First-principles data

Crystal  Space group  System  Functional  Remark  Result
divanadium nitride  No. 162  one F atom captured by the V monovacancy, F coordinated by 3 V and 1 N, vacancy formation energy included, F referenced to F₂ gas and removed V to elemental V  r2SCAN+rVV10 on rescaled r2SCAN geometries  not checked against measurements  solution energy (without zero-point energy) 0.13 eV; solution energy (with zero-point energy from r2SCAN) 0.16 eV
gas-phase reaction Zn(acac)2(NH3) → Zn(acac)2 + NH3  -  acac: acetylacetonato  a collision-limit estimate on ωB97M(2)//PBE0-D3(BJ)  not checked against measurements; at the collision or kT/h limit  log10 of an upper bound on the high-pressure rate constant in s⁻¹ (300 °C) 13.1
amorphous gallium zinc oxide with an atomic Ga:Zn ratio of 2:1  -  O atom (bonded to 3 Ga; 3.74 Å from the defect) at an O vacancy (charge 0; the missing O was bonded to 2 Ga and 1 Zn; nearest metals Ga at 1.6 Å, Zn at 1.8 Å, Ga at 2.3 Å, Ga at 2.5 Å and Zn at 3.4 Å)  DFT (r2SCAN)  such values missed their lab check; a learned potential made the glass  quadrupole coupling C_Q of ¹⁷O 5.85 MHz; field-gradient asymmetry η 0.30
the reaction (CH3)2NNH2* → N(CH3)2* + NH2* on Ru(0001) precovered with 1.9 chd per nm²  -  1.59 nm² cell, chd: 1,3-cyclohexadiene  r2SCAN+rVV10//rev-vdW-DF2  the same calculation in rev-vdW-DF2 missed its lab check on clean surfaces' barriers  activation barrier from the adsorbed reactant 0.41 eV
α-AlF₃(11-20)  -  ligand transfer F* + SiCl2(CH3)2 → Cl* + SiFCl(CH3)2, which hands Cl to a top Al atom (originally bonded to 5 F), 1.39 nm² surface cell  transition-state theory on r2SCAN+rVV10  this method missed its lab check on barriers; the products lie above the transition state  log10 of the rate of crossing the barrier in s⁻¹ (from the gas at 1 Torr, per free site, 350 °C) 3.8; log10 of the rate constant of crossing the barrier in s⁻¹ (from the adsorbed state, 150 °C) 5.7; log10 of the rate constant of crossing the barrier in s⁻¹ (from the adsorbed state, 250 °C) 6.9; log10 of the rate constant of crossing the barrier in s⁻¹ (from the adsorbed state, 350 °C) 7.7
(101) surface of α-cristobalite SiO₂ with 4.9 Q³ silanols/nm²  -  gain peak (mostly the twist of CH2 bonded to two C) in the infrared difference spectrum (after less before, reacting groups only, field normal to the surface, 20 cm-1 line width) of the step Ru(chd)(CO)3 → Ru(chd)(CO)2* + CO (chd = 1,3-cyclohexadiene), cell area 1.6 nm²  r2SCAN+rVV10  such values missed their lab check in r2SCAN+rVV10; the product may have lower forms  harmonic wavenumber 1206 cm-1
bare Pt(111) substrate  -  ordered monolayer of the phosphonic acid C4H11O3P (R-PO(OH)2 → RPO3H* + ½ H2, R = butyl), Γ = 3.75 molecules nm⁻², 1/cell  optB88-vdW on rev-vdW-DF2 geometries  not checked against measurements  reaction energy per molecule (from the uncoated surface and the gas, negative if favourable) -1.35 eV
reaction CH3* → CH2* + H* on Si-terminated TaSi2(10-12) precovered with 7.9 CH3 per nm²  -  surface cell area 1.53 nm²  harmonic transition-state theory on r2SCAN+rVV10//rev-vdW-DF2  the same calculation in rev-vdW-DF2 missed its lab check on clean surfaces' barriers; the surface itself rearranges; the layer rearranges into a higher form than its reference, and a lower one may exist; the layer has a lower arrangement that the search missed  log10 of the forward rate constant in s⁻¹ (200 °C) 6.8; log10 of the forward rate constant in s⁻¹ (300 °C) 7.7; log10 of the forward rate constant in s⁻¹ (400 °C) 8.4